| Formula | System | Method | Remark | Lattice thermal conductivity reduction at 300 K [%] | Additional thermal resistivity at 300 K [m K/kW] |
|---|---|---|---|---|---|
| zinc-blende GaAs | Ba_{Ga}, charge -1, Ba relaxed off the site, no free-carrier scattering, 1e20 defects/cm³ | HSE06 (partly with r2SCAN force constants) + T-matrix and Boltzmann transport | the same calculation in r2SCAN missed its lab check on dopants that give free carriers; the defect's scattering is probably a little low; from a small supercell, whose images affect the defect strongly; rough, as an atom is too loosely held to be harmonic | 67 | 45 |